Simulation summary

With r²SCAN+rVV10, we obtain for monoclinic HfO2, space group P21/c, with Ce substituted on 12.5% of the cation sublattice (clamped to the polar phase's (111) plane at +2% biaxial strain, in its own lowest orientation, one quasi-random Hf28Ce4O64 cell) (remark: not checked against measurements) a tr(ε^S)/3 (static, relative) of 20.7, a static permittivity normal to the film at fixed strain, with its long axis at about 55° to the film's normal, its twofold axis at about 55° to the film's normal and the normal within its obtuse angle of 21.7, a direction-averaged optical permittivity of 5.01, a smallest principal static relative permittivity, strain-clamped of 18.2, an intermediate principal static κ at fixed strain of 21.3 and a highest principal component of the static clamped-strain permittivity of 22.6. Calculations on TiO2 (rutile phase, 8-f.u. supercell, 1 Ti replaced with Zr) ((110) film clamped to the lattice of MoO2, space group Cm, the ideal rutile cell's axes a ≤ b, single domain at 0 K and fixed strain) with PBEsol (remark: the same calculation in r2SCAN+rVV10 missed its lab check; for one orientation of the dopants; the cell is polar, so this may be a frozen ferroelectric's response; undoped rutile TiO2 comes out much too soft) yield a mean static relative permittivity of 68.6, a static relative permittivity along the film normal of 92.5, a zero-frequency relative permittivity along a of 62.5, an εb(0) of 62.5 and an εc(0) of 80.8. Calculations on rutile-type TiO2 with 1 substitutional N on the O sublattice and 1 interstitial H per 8-formula-unit cell (lowest arrangement found, stress-free, space group Cm, the ideal rutile cell's axes a ≤ b, single domain at 0 K and fixed strain) with LDA (remark: the same calculation in r2SCAN+rVV10 missed its lab check; undoped rutile TiO2 comes out much too soft) yield a mean static relative permittivity of 194, a zero-frequency relative permittivity along a of 145, an εb(0) of 191 and an εc(0) of 246. Calculations on monoclinic P21/c ZrO2 with 3.12% Sn substitution on the cation sublattice and 3.12% uncompensated vacancies on the O sublattice (stress-free, one quasi-random Zr31SnO62 cell) with r2SCAN (remark: not checked against measurements) yield a tr(ε^S)/3 (static, relative) of 20.4, a direction-averaged optical permittivity of 5.10, a smallest principal static relative permittivity, strain-clamped of 17.1, an intermediate principal static κ at fixed strain of 21.5 and a highest principal component of the static clamped-strain permittivity of 22.6. With PBEsol, we obtain for polar orthorhombic (Pca21) ZrO2 with Fe on 18.8% of the cation sites and compensating vacancies on 4.69% of the O sites (stress-free, one quasi-random Zr26Fe6O61 cell) (remark: the gap is narrow, which makes responses unsure) a tr(ε^S)/3 (static, relative) of 29.9, a clamped static relative permittivity along a (long axis) of 24.3, a static dielectric tensor component ε22 at constant strain of 30.0 and a low-frequency dielectric constant along [001], the polar axis, at constant strain of 35.5. With r²SCAN+rVV10 with PBEsol's Born charges and ε∞, we obtain for Sn-substituted Ruddlesden-Popper Sr4Ti3O10 (1 Sn on Ti sites per 2 f.u.) (stress-free, space group C2/m, the ideal Ruddlesden-Popper cell's axes a ≤ b, single domain at 0 K and fixed strain) (remark: this method missed its lab check) a mean static relative permittivity of 91.6, a zero-frequency relative permittivity along a of 118, an εb(0) of 118 and an εc(0) of 39.3. With PBEsol, we obtain for polar orthorhombic (Pca21) HfO2 with Si on 6.25% of the cation sites (stress-free, one quasi-random Hf30Si2O64 cell) a tr(ε^S)/3 (static, relative) of 25.0, a clamped static relative permittivity along a (long axis) of 19.7, a static dielectric tensor component ε22 at constant strain of 28.1 and a low-frequency dielectric constant along [001], the polar axis, at constant strain of 27.1. With LDA, we obtain for monoclinic ZrO2, space group P21/c, with Ti substituted on 12.5% of the cation sublattice (clamped to the polar phase's (001) plane at +2% biaxial strain, in its own lowest orientation, one quasi-random Zr28Ti4O64 cell) (remark: not checked against measurements) a tr(ε^S)/3 (static, relative) of 21.2, an out-of-plane static dielectric constant at constant strain, long and twofold axes lying in the film plane of 24.7, a direction-averaged optical permittivity of 5.52, a smallest principal static relative permittivity, strain-clamped of 17.2, an intermediate principal static κ at fixed strain of 21.7 and a highest principal component of the static clamped-strain permittivity of 24.7. With LDA, we obtain for polar orthorhombic (Pca21) Hf0.5Zr0.5O2 with Ca on 6.25% of the cation sites and compensating vacancies on 3.12% of the O sites ((001) film at -2% biaxial strain, one quasi-random Hf15Zr15Ca2O62 cell) (remark: not checked against measurements) a tr(ε^S)/3 (static, relative) of 23.6, a low-frequency dielectric constant along the growth direction at constant strain of 28.6, a direction-averaged optical permittivity of 5.20, a clamped static relative permittivity along a (long axis) of 19.7, a static dielectric tensor component ε22 at constant strain of 22.3 and a low-frequency dielectric constant along [001], the polar axis, at constant strain of 28.6. Calculations on Pca2₁ HfO2 with 6.25% Y on cation sites, compensated by vacancies on 1.56% of O sites ((111) film at -3% biaxial strain, one quasi-random Hf30Y2O63 cell) with PBEsol (remark: not checked against measurements) yield a tr(ε^S)/3 (static, relative) of 21.6, a low-frequency dielectric constant along the growth direction at constant strain of 23.0, a direction-averaged optical permittivity of 5.09, a clamped static relative permittivity along a (long axis) of 18.8, a static dielectric tensor component ε22 at constant strain of 22.6 and a low-frequency dielectric constant along [001], the polar axis, at constant strain of 23.3. Calculations on polar orthorhombic (Pca21) HfO2 with Sc on 6.25% of the cation sites and Ta on 6.25% of the cation sites (stress-free, one quasi-random Hf28Sc2Ta2O64 cell) with HSE06 yield a tr(ε^S)/3 (static, relative) of 21.4, a clamped static relative permittivity along a (long axis) of 18.8, a static dielectric tensor component ε22 at constant strain of 23.3 and a low-frequency dielectric constant along [001], the polar axis, at constant strain of 22.0. With LDA, we obtain for anatase TiO2:Gd,H (1 Gd replacing Ti, 1 interstitial H, 8-formula-unit cell) (lowest arrangement found, stress-free, space group P1, the ideal anatase cell's axes a ≤ b, single domain at 0 K and fixed strain) (remark: the same calculation in r2SCAN+rVV10 missed its lab check; the cell is polar, so this may be a frozen ferroelectric's response) a mean static relative permittivity of 31.8, a zero-frequency relative permittivity along a of 32.1, an εb(0) of 39.9 and an εc(0) of 23.5. Calculations on gadolinium-doped tetragonal Hf0.5Zr0.5O2 (space group P42/nmc) with Gd on 6.25% of its cation sites and compensating vacancies on 1.56% of its O sites (clamped to the polar phase's (111) plane at +3% biaxial strain, in its own lowest orientation, one quasi-random Hf15Zr15Gd2O63 cell) with LDA (remark: the same calculation in r2SCAN+rVV10 missed its lab check; the tetragonal cell is distorted, and is tetragonal only on average) yield a tr(ε^S)/3 (static, relative) of 29.7, a strain-clamped static relative permittivity normal to the film, c axis at about 55° to the normal of 23.4, a smallest principal static relative permittivity, strain-clamped of 22.2, an intermediate principal static κ at fixed strain of 27.8 and a highest principal component of the static clamped-strain permittivity of 39.1. With LDA, we obtain for tetragonal (P42/nmc) ZrO2 with Ce on 6.25% of the cation sites (clamped to the polar phase's (111) plane at +3% biaxial strain, in its own lowest orientation, one quasi-random Zr30Ce2O64 cell) (remark: the same calculation in r2SCAN+rVV10 missed its lab check; the tetragonal cell is distorted, and is tetragonal only on average) a tr(ε^S)/3 (static, relative) of 30.2, a strain-clamped static relative permittivity normal to the film, c axis at about 55° to the normal of 26.1, a smallest principal static relative permittivity, strain-clamped of 22.2, an intermediate principal static κ at fixed strain of 30.4 and a highest principal component of the static clamped-strain permittivity of 38.1. With PBEsol, we obtain for calcium-doped tetragonal Hf0.5Zr0.5O2 (space group P42/nmc) with Ca on 3.12% of its cation sites and compensating vacancies on 1.56% of its O sites (clamped to the polar phase's (111) plane at -3% biaxial strain, in its own lowest orientation, one quasi-random Zr16Hf15CaO63 cell) (remark: the same calculation in r2SCAN+rVV10 missed its lab check; the tetragonal cell is distorted, and is tetragonal only on average) a tr(ε^S)/3 (static, relative) of 21.8, a strain-clamped static relative permittivity normal to the film, c axis at about 55° to the normal of 18.3, a smallest principal static relative permittivity, strain-clamped of 17.2, an intermediate principal static κ at fixed strain of 20.7 and a highest principal component of the static clamped-strain permittivity of 27.5. With PBEsol, we obtain for the anatase polymorph of TiO2 with 1 In and 1 P incorporated substitutionally at Ti sites for every 8 formula units (lowest arrangement found, stress-free, space group Cm, the ideal anatase cell's axes a ≤ b, single domain at 0 K and fixed strain) (remark: the same calculation in r2SCAN+rVV10 missed its lab check; the cell is polar, so this may be a frozen ferroelectric's response) a mean static relative permittivity of 32.9, a zero-frequency relative permittivity along a of 46.1, an εb(0) of 34.3 and an εc(0) of 18.3.